DFT results

orthorhombic Ni6Fe2Cr (Fmmm, #69) by r2SCAN → magnetic moment at the Cr site -2.69 μ_B, magnetic moment at the Fe site 2.94 μ_B
tetragonal AgMgSc4 (P4/mmm, #123) by r2SCAN → magnetic moment at the Ag site 0.03 μ_B
hexagonal GaInCr4C2 (P-6m2, #187) by r2SCAN → magnetic moment at the In site -0.08 μ_B, magnetic moment at the Ga site 0.10 μ_B
MnAu6Sn (C2/m) by r2SCAN → magnetic moment at the Mn site 4.34 μ_B
BeVF5 (C2/c) by r2SCAN+U → magnetic moment at the V site 1.55 μ_B
orthorhombic AuPd3 (Pmmn, #59) by r2SCAN → magnetic moment at the Au site 0.04 μ_B
CsCeIn2Br6 (R3) by r2SCAN+U → magnetic moment at the Ce site 1.01 μ_B
orthorhombic VRhCuS4 (Imma, #74) by r2SCAN → magnetic moment at the Cu site -0.13 μ_B, magnetic moment at the Rh site 0.04 μ_B, magnetic moment at the V site 1.39 μ_B
orthorhombic Eu2SrNa3Sb3 (Amm2, #38) by r2SCAN+rVV10 → magnetic moment at the Eu site 6.94 μ_B
rhombohedral CeLa3Tl4S8 (R-3m, #166) by r2SCAN+rVV10 → magnetic moment at the Ce site 0.99 μ_B
Bi2FeCrO6 (R3) by r2SCAN+U → magnetic moment at the Fe site 3.93 μ_B, magnetic moment at the Cr site -2.34 μ_B
Sr2CrNpS6 (P21/c) by r2SCAN → magnetic moment at the Cr site 2.68 μ_B, magnetic moment at the Np site 2.40 μ_B
monoclinic MoLiP2O7 (P21, #4) by r2SCAN+U → magnetic moment at the Mo site 1.77 μ_B
monoclinic V2MnBaO8 (C2/m, #12) by r2SCAN+U → magnetic moment at the Mn site 2.55 μ_B, magnetic moment at the V site 0.04 μ_B
triclinic C2H7CmO8S (P-1, #2) by r2SCAN+rVV10 → Cm magnetic moment 6.50 μ_B
NiI3 (C2/m) by r2SCAN+U+rVV10 → magnetic moment at the Ni site 1.46 μ_B
MgPu2Cl6 (C2/m) by r2SCAN+rVV10 → magnetic moment at the Pu site 5.16 μ_B
monoclinic PdNiCsF6 (C2, #5) by r2SCAN+U → magnetic moment at the Ni site 1.74 μ_B, magnetic moment at the Pd site 0.62 μ_B
tetragonal RhCrV2 (P4/mmm, #123) by r2SCAN → magnetic moment at the V site 1.14 μ_B, magnetic moment at the Cr site -1.50 μ_B, magnetic moment at the Rh site 0.06 μ_B
tetragonal GaZnSr4 (P4/mmm, #123) by r2SCAN+rVV10 → magnetic moment at the Zn site -0.05 μ_B, magnetic moment at the Ga site 0.09 μ_B
CeIrGaH (P4/nmm) by r2SCAN → magnetic moment at the Ce site 0.76 μ_B, magnetic moment at the Ir site -0.05 μ_B
CaFe2NpO6 (P1) by r2SCAN+U → magnetic moment at the Np site 1.11 μ_B
monoclinic PuB4O8 (C2/c, #15) by r2SCAN → magnetic moment at the Pu site 3.63 μ_B
tetragonal SnAg3La4 (I4/mmm, #139) by r2SCAN → magnetic moment at the La site 0.10 μ_B
orthorhombic UCrLiSe4 (Imma, #74) by r2SCAN → magnetic moment at the Cr site 2.99 μ_B, magnetic moment at the U site 2.04 μ_B
YCr3Fe9 (Imm2) by r2SCAN → magnetic moment at the Y site -0.34 μ_B
Ni2Pt3Au (P4/mmm) by r2SCAN → magnetic moment at the Ni site 1.05 μ_B
orthorhombic Co11TiZr (Imm2, #44) by r2SCAN → magnetic moment at the Zr site -0.33 μ_B, magnetic moment at the Ti site -0.48 μ_B
monoclinic NpCe2Cs2S6 (C2/m, #12) by r2SCAN+rVV10 → magnetic moment at the Ce site 0.95 μ_B, magnetic moment at the Np site 3.00 μ_B
monoclinic Ni5Mn (Cm, #8) by r2SCAN → magnetic moment at the Mn site 3.55 μ_B
orthorhombic Fe10HfY (Pmmm, #47) by r2SCAN → magnetic moment at the Y site -0.35 μ_B, magnetic moment at the Hf site -0.53 μ_B
orthorhombic Rh2Cs3O4 (Cmcm, #63) by r2SCAN → magnetic moment at the Rh site 0.84 μ_B